Calculated properties

Hg2PBr (space group R-3m) by DFT-PBE => E_f 0.02 eV atom⁻¹
WMoO6 (space group P4/mmm), 2.5 GPa by DFT-PBEsol => average volume per atom 13.5 Å³ per atom
NbSi3C4 (space group P3m1) by DFT-PBEsol (remark: without LO-TO splitting) => highest Γ-point phonon frequency 831 1/cm
Zn2HfSnO6 (space group R3), +1% (0001) biaxial strain by DFT-PBEsol => a 5.331 Å, unit-cell parameter c 14.07 Å, D_calc 7.539 g/cm³, average nearest-neighbor distance ⟨d_NN⟩ 2.003 Å, d_min(Sn–first shell) 2.063 Å, longest Sn–X distance (X = first-shell neighbor) 2.097 Å
Ag (space group I4/mmm) by DFT (LDA) => D_calc 11.07 g/cm³, average nearest-neighbor distance ⟨d_NN⟩ 2.768 Å, a 3.313 Å, unit-cell parameter c 2.947 Å, mean distance between the silver site and the 14 closest atoms 2.949 Å; vs observed: Ag (phase not stated): density 10.5 g/cm³ (293 K, cubic)
TiNiSi (space group F-43m) by DFT-r2SCAN => compression modulus 171 GPa
Ba3TaPb2O9 (space group P4/mmm), on the lattice of Ba3TaTi2O9 by DFT (LDA) => DOS within ~0.4 eV of E_F 0.064 states/eV per atom
SnZnO2 (space group P3m1) by PBE0 => calculated lowest direct band-gap energy E_dir 2.342 eV